binary-encounter-Bethe (BEB) theory on Hartree-Fock orbitals with an ωB97M-V threshold gives gaseous TiMe4 (name: tetramethyltitanium) (remark: not checked against measurements; Hartree-Fock's electronic state may differ from DFT's) a k_iz (Maxwellian, T_e = 2 eV) of 4.9e-16 m³/s, a k_iz (Maxwellian, T_e = 3 eV) of 3.8e-15 m³/s, a k_iz (Maxwellian, T_e = 5 eV) of 2.4e-14 m³/s and a k_iz (Maxwellian, T_e = 10 eV) of 1.2e-13 m³/s. binary-encounter-Bethe (BEB) theory on Hartree-Fock orbitals with an ωB97M-V threshold predicts that gaseous GeF(NH2) (name: amidofluorogermanium) (remark: not checked against measurements) has a k_iz (Maxwellian, T_e = 2 eV) of 1.5e-16 m³/s, a k_iz (Maxwellian, T_e = 3 eV) of 1.2e-15 m³/s, a k_iz (Maxwellian, T_e = 5 eV) of 8e-15 m³/s and a k_iz (Maxwellian, T_e = 10 eV) of 4.2e-14 m³/s. binary-encounter-Bethe (BEB) theory on Hartree-Fock orbitals with an ωB97M-V threshold gives gaseous InMe(OtBu) (name: (tert-butoxo)(methyl)indium) (remark: not checked against measurements) a k_iz (Maxwellian, T_e = 2 eV) of 6.4e-16 m³/s, a k_iz (Maxwellian, T_e = 3 eV) of 4.2e-15 m³/s, a k_iz (Maxwellian, T_e = 5 eV) of 2.5e-14 m³/s and a k_iz (Maxwellian, T_e = 10 eV) of 1.3e-13 m³/s. binary-encounter-Bethe (BEB) theory on Hartree-Fock orbitals with an ωB97M-V threshold predicts that gaseous [ZnCl2]2 (name: zinc dichloride dimer) (remark: not checked against measurements) has a k_iz (Maxwellian, T_e = 2 eV) of 2.3e-16 m³/s, a k_iz (Maxwellian, T_e = 3 eV) of 2.4e-15 m³/s, a k_iz (Maxwellian, T_e = 5 eV) of 1.8e-14 m³/s and a k_iz (Maxwellian, T_e = 10 eV) of 1.1e-13 m³/s.